Simulation summary

formula	symmetry	method	Pt-site bond length averaged over the 6 nearest neighbours [Å]
PtHfSe₂Te₂	Pm	r2SCAN+D3(BJ)	2.647